Calculated properties

r2SCAN+U predicts that CoV2F9 [C2, no. 5] has a log-log slope of magnetic moment versus volume of 0.07 and a bulk modulus (K) of 88.0 GPa. r2SCAN+U gives Sr2CoPtO6 [P-1, no. 2] a log-log slope of magnetic moment versus volume of 0.03 and a bulk modulus (K) of 160 GPa. DFT-r2SCAN predicts that Mn2TiSi [P4/mmm, no. 123] has a log-log slope of magnetic moment versus volume of 2.41 and a bulk modulus (K) of 121 GPa. DFT-r2SCAN gives CrNi5 [P-62m, no. 189] a log-log slope of magnetic moment versus volume of 0.90 and a bulk modulus (K) of 201 GPa. DFT-r2SCAN gives FeCoGa2 [I4/mmm, no. 139] a log-log slope of magnetic moment versus volume of 2.23 and a bulk modulus (K) of 152 GPa. DFT-r2SCAN predicts that HfFe5 [F-43m, no. 216] has a log-log slope of magnetic moment versus volume of 0.72 and a bulk modulus (K) of 168 GPa. DFT-r2SCAN gives EuRu2As2 [I4/mmm, no. 139] a log-log slope of magnetic moment versus volume of 0.12 and a bulk modulus (K) of 63.5 GPa. DFT-r2SCAN gives CeVOTe2 [C2/m, no. 12] a log-log slope of magnetic moment versus volume of 0.42 and a bulk modulus (K) of 61.2 GPa. DFT-r2SCAN predicts that ZrTiAu6 [C2/m] has a log-log slope of magnetic moment versus volume of 3.28 and a bulk modulus (K) of 156 GPa. DFT-r2SCAN predicts that Mn5Ru6Ga [Cmmm] has a log-log slope of magnetic moment versus volume of 1.19 and a bulk modulus (K) of 207 GPa. DFT-r2SCAN gives V6CrRu5 [Immm, no. 71] a log-log slope of magnetic moment versus volume of 5.61 and a bulk modulus (K) of 227 GPa. DFT-r2SCAN predicts that La12Fe6Ge [Im-3, no. 204] has a log-log slope of magnetic moment versus volume of 0.77 and a bulk modulus (K) of 35.8 GPa.